According to r2SCAN meta-GGA, the (105) surface of ThCoGe2 [Immm] (remark: on (105), next to Co) has a dissociation barrier of adsorbed H2 (r2SCAN) of 0.00 eV and a H2 dissociation TS energy (r2SCAN) of -0.36 eV.

At the r2SCAN meta-GGA level, the (20-1) surface of GaHf6N3 [P21/m] (remark: on (20−1), next to Hf) shows a dissociation barrier of adsorbed H2 (r2SCAN) of 0.00 eV, a r2SCAN dissociative adsorption energy of H2 (adjacent fragments) of -2.38 eV and a H2 dissociation TS energy (r2SCAN) of -0.39 eV.

According to r2SCAN meta-GGA, a (01-14)-oriented La5Au2Bi3Sb2 surface [P-3m1, #164] (remark: on (01−14), next to La) has a dissociation barrier of adsorbed H2 (r2SCAN) of 0.05 eV and a H2 dissociation TS energy (r2SCAN) of -0.09 eV.

According to r2SCAN meta-GGA, a (10-14)-oriented CaVO2 surface [R-3m, #166] (remark: on (10−14), nearest to V) has a dissociation barrier of adsorbed H2 (r2SCAN) of 1.23 eV, a r2SCAN H2(g) dissociative chemisorption barrier of 0.98 eV, a r2SCAN dissociative adsorption energy of H2 (adjacent fragments) of -0.05 eV and a H2 dissociation TS energy (r2SCAN) of 0.98 eV.

At the r2SCAN meta-GGA level, a (10-12)-oriented YPdSb surface [P6_3mc, #186] (remark: on the Sb side of (10−12), next to Pd) shows a dissociation barrier of adsorbed H2 (r2SCAN) of 0.04 eV and a H2 dissociation TS energy (r2SCAN) of -0.17 eV.

At the r2SCAN meta-GGA level, the (102) surface of Li2NiZnSb2 [I-42d] (remark: on (102), next to Li and Ni) shows a dissociation barrier of adsorbed H2 (r2SCAN) of 0.06 eV, a H2 dissociation TS energy (r2SCAN) of -0.35 eV and a r2SCAN dissociative adsorption energy of H2 (adjacent fragments) of -0.54 eV.

According to r2SCAN meta-GGA, a (110)-oriented Y12Ga3O5 surface [Ia-3d, #230] (remark: on (110), next to Y) has a dissociation barrier of adsorbed H2 (r2SCAN) of 0.08 eV, a r2SCAN dissociative adsorption energy of H2 (adjacent fragments) of -1.97 eV and a H2 dissociation TS energy (r2SCAN) of -0.09 eV.

At the r2SCAN meta-GGA level, a (010)-oriented Sc4TaN5 surface [Immm, #71] (remark: on (010), next to N and Sc) shows a dissociation barrier of adsorbed H2 (r2SCAN) of 0.56 eV, a r2SCAN H2(g) dissociative chemisorption barrier of 0.47 eV, a r2SCAN dissociative adsorption energy of H2 (adjacent fragments) of 0.29 eV and a H2 dissociation TS energy (r2SCAN) of 0.47 eV.

According to r2SCAN meta-GGA, the (010) surface of Ag2HgSiSeS3 [Cm] (remark: on (010), next to Hg and S) has a dissociation barrier of adsorbed H2 (r2SCAN) of 0.83 eV, a r2SCAN H2(g) dissociative chemisorption barrier of 0.76 eV and a H2 dissociation TS energy (r2SCAN) of 0.76 eV.

At the r2SCAN meta-GGA level, a (010)-oriented Ba2IrO4 surface [C2/c, #15] (remark: on (010), next to Ba and O) shows a dissociation barrier of adsorbed H2 (r2SCAN) of 0.17 eV, a r2SCAN H2(g) dissociative chemisorption barrier of 0.06 eV, a r2SCAN dissociative adsorption energy of H2 (adjacent fragments) of -0.29 eV and a H2 dissociation TS energy (r2SCAN) of 0.06 eV.

According to r2SCAN meta-GGA, the (130) surface of Sc5Ir2Ga5 [Immm] (remark: on (130), nearest to Sc) has a dissociation barrier of adsorbed H2 (r2SCAN) of 0.11 eV and a H2 dissociation TS energy (r2SCAN) of -0.11 eV.

At the r2SCAN meta-GGA level, the (010) surface of Ba4P2S [Cc] (remark: on (010), next to Ba and P) shows a dissociation barrier of adsorbed H2 (r2SCAN) of 0.23 eV, a r2SCAN H2(g) dissociative chemisorption barrier of 0.13 eV, a r2SCAN dissociative adsorption energy of H2 (adjacent fragments) of -0.25 eV and a H2 dissociation TS energy (r2SCAN) of 0.13 eV.

According to r2SCAN meta-GGA, a (010)-oriented M'-YTaO4 surface (remark: on (010), next to O and Y) has a dissociation barrier of adsorbed H2 (r2SCAN) of 1.68 eV, a r2SCAN H2(g) dissociative chemisorption barrier of 1.56 eV, a r2SCAN dissociative adsorption energy of H2 (adjacent fragments) of 1.41 eV and a H2 dissociation TS energy (r2SCAN) of 1.56 eV.

At the r2SCAN meta-GGA level, a (001)-oriented Cs3InO3 surface [Cmce, #64] (remark: on (001), nearest to Cs and O) shows a dissociation barrier of adsorbed H2 (r2SCAN) of 0.04 eV and a H2 dissociation TS energy (r2SCAN) of -0.10 eV.

According to r2SCAN meta-GGA, a (010)-oriented CrB-type YSi surface [Cmcm, #63] (remark: on (010), next to Si and Y) has a dissociation barrier of adsorbed H2 (r2SCAN) of 0.41 eV, a r2SCAN H2(g) dissociative chemisorption barrier of 0.24 eV, a r2SCAN dissociative adsorption energy of H2 (adjacent fragments) of -0.30 eV and a H2 dissociation TS energy (r2SCAN) of 0.24 eV.

At the r2SCAN meta-GGA level, a (110)-oriented Rh2Pd6ZnIn7 surface [Fd-3m, #227] (remark: on the RhPd3ZnIn3 side of (110), next to Rh) shows a dissociation barrier of adsorbed H2 (r2SCAN) of 0.03 eV, a H2 dissociation TS energy (r2SCAN) of -0.42 eV and a r2SCAN dissociative adsorption energy of H2 (adjacent fragments) of -0.54 eV.